First-principles data

compound & space group & case & method & result \\
\hline
hexagonal TaSiC2 & P6_3mc & - & DFT (PBEsol) & volumetric mass density 7.932 g/cc; mean distance to the closest neighbouring atom 1.957 angstrom; a-axis lattice constant 3.203 angstrom; c-axis length 10.98 angstrom; average distance from the Ta site to its 4 nearest neighbors 2.073 angstrom \\
cubic Li2IrGa & F-43m & - & DFT (PBEsol) & volumetric mass density 8.695 g/cc; mean distance to the closest neighbouring atom 2.577 angstrom; a-axis lattice constant 5.950 angstrom; average distance from the Ir site to its 8 nearest neighbors 2.577 angstrom \\
tetragonal TiMo3Co8 & P-4m2 & - & DFT (PBEsol) & volumetric mass density 9.604 g/cc; mean distance to the closest neighbouring atom 2.427 angstrom; a-axis lattice constant 4.623 angstrom; c-axis length 6.529 angstrom; average distance from the Mo site to its 16 nearest neighbors 2.737 angstrom \\
ZrIrSi2 & Pmn21 & - & DFT (PBE) & volumetric mass density 9.008 g/cc; mean distance to the closest neighbouring atom 2.554 angstrom; a-axis lattice constant 4.030 angstrom; lattice parameter b 5.837 angstrom; c-axis length 5.322 angstrom; average distance from the Zr site to its 15 nearest neighbors 3.086 angstrom \\
Cu2CdZnO4 & Pm & - & DFT (r2SCAN) & volumetric mass density 6.083 g/cc; mean distance to the closest neighbouring atom 1.977 angstrom; a-axis lattice constant 5.368 angstrom; lattice parameter b 3.255 angstrom; c-axis length 5.762 angstrom; conventional unit-cell parameter β 90.90 degrees \\
rhombohedral PbFe2HfO6 & R32 & - & DFT (r2SCAN) & volumetric mass density 8.448 g/cc; mean distance to the closest neighbouring atom 2.016 angstrom; a-axis lattice constant 5.511 angstrom; c-axis length 13.30 angstrom; average distance from the Pb site to its 3 nearest neighbors 2.383 angstrom \\
tetragonal CsRbSn2Cl6 & P4/mmm & - & DFT (PBEsol) & volumetric mass density 3.337 g/cc; mean distance to the closest neighbouring atom 2.972 angstrom; a-axis lattice constant 5.498 angstrom; c-axis length 11.01 angstrom; average distance from the Sn site to its 6 nearest neighbors 2.750 angstrom \\
monoclinic BaNCTeCl & P2_1/m & - & DFT (PBE) & volumetric mass density 3.809 g/cc; mean distance to the closest neighbouring atom 2.084 angstrom; a-axis lattice constant 6.048 angstrom; lattice parameter b 4.657 angstrom; c-axis length 10.25 angstrom; conventional unit-cell parameter β 99.80 degrees \\
rhombohedral NaZrS2 & R3m & - & DFT (PBE) & volumetric mass density 3.646 g/cc; mean distance to the closest neighbouring atom 2.676 angstrom; a-axis lattice constant 3.656 angstrom; c-axis length 21.05 angstrom; average distance from the Na site to its 6 nearest neighbors 2.878 angstrom \\
BaCaZr2O6 & Imm2 & - & DFT (PBEsol) & volumetric mass density 5.473 g/cc; mean distance to the closest neighbouring atom 2.169 angstrom; a-axis lattice constant 5.852 angstrom; lattice parameter b 8.144 angstrom; c-axis length 5.804 angstrom; average distance from the Zr site to its 6 nearest neighbors 2.099 angstrom \\
LiAg3 & I4/mmm & - & DFT (PBE) & volumetric mass density 8.024 g/cc; mean distance to the closest neighbouring atom 2.884 angstrom; a-axis lattice constant 4.078 angstrom; c-axis length 8.227 angstrom; average distance from the Ag site to its 12 nearest neighbors 2.892 angstrom \\
Y2GaAlN4 & Imma & Imma order with 62% unlike pairs & DFT (PBEsol) & volumetric mass density 5.793 g/cc; mean distance to the closest neighbouring atom 2.199 angstrom; a-axis lattice constant 6.507 angstrom; lattice parameter b 9.047 angstrom; c-axis length 6.439 angstrom \\